DFT results

crystal; case; functional; remark; base-10 logarithm of the ratio of uptake rates on H-passivated Si versus SiO₂ at 150 °C
Si(100)-(2×1) with H-Si-Si-H dimers versus OH-terminated amorphous SiO₂ (4.1 groups/nm²); initial uptake of tricarbonyl(trimethylenemethane)ruthenium with no inhibitor, P_prec = 10 Pa; transition-state theory on rev-vdW-DF2//r²SCAN+rVV10 (no better than guessing on published processes); "this method missed its lab check on sticking probabilities; first steps on ideal surfaces, not a film's selectivity; one patch of a glass that a learned potential made; the reference surface relaxed to a lower form; the slab has a lower form; this approach missed its lab check on selectivity; uptake on H-terminated Si is rough"; -8.9